{"formula": "bixbyite In2O3", "sg": "Ia-3", "case": "Li on In's site, charge -1, spin 1/2, on the In site with 6 O at a mean 2.19 Å, about C1 symmetry, nucleus: In with 6 O at 2.13 to 2.28 Å, 4.77 Å from the atom with the most spin", "xc": "HSE06", "remark": "this charge is never the stable one", "quadrupole coupling eQVzz/h of ¹¹⁵In [MHz]": -95.1, "field-gradient asymmetry η": 0.88, "net spin on the atom (in its Voronoi cell) [electrons]": 0.000, "net s spin on the atom (in its PAW sphere) [electrons]": -0.001, "net d spin on the atom (in its PAW sphere) [electrons]": 0.002}
{"formula": "InGaZnO4", "sg": "P2/m", "case": "Hf on In's site next to a vacancy of In, Ga and Zn ordered in rows, charge -1, spin 1/2, on the In site with 6 O at a mean 2.19 Å and the In site with 6 O at a mean 2.19 Å, about C1 symmetry, nucleus: In with 6 O at 2.09 to 2.27 Å, 2.23 Å from the atom with the most spin", "xc": "HSE06", "quadrupole coupling eQVzz/h of ¹¹⁵In [MHz]": 159, "field-gradient asymmetry η": 0.57, "net spin on the atom (in its Voronoi cell) [electrons]": -0.005, "net s spin on the atom (in its PAW sphere) [electrons]": -0.003, "net p spin on the atom (in its PAW sphere) [electrons]": -0.005}